Compound & Case & Method & Remark & Aluminum-27 nuclear quadrupole coupling eQV_zz/h [MHz] & Spin-up minus spin-down electron count in the atom's Voronoi cell [electrons] \\
\hline
sapphire (aluminum oxide) & F on the O site (F_O), charge 0, spin 1/2, about C2 symmetry, nucleus: Al with 6 O at 1.82 to 1.99 Å, 2.76 Å from the atom with the most spin, mean of 2 alike & DD-PBE0 on HSE06 geometries & this charge is never the stable one & -3.72 & 0.008 \\